With r2SCAN on HSE06 geometries, we obtain for N on O's site next to a vacancy of Al in θ-Al2O3 (C2/m) (charge -2, spin 1, on the Al site with 4 O at a mean 1.77 Å and the O site with 3 Al at a mean 1.83 Å, about Cs symmetry) a combined contribution of all aluminum atoms to the net spin magnetisation of 0.02 electrons, a combined contribution of all nitrogen atoms to the net spin magnetisation of 1.73 electrons and a combined contribution of all oxygen atoms to the net spin magnetisation of 0.25 electrons.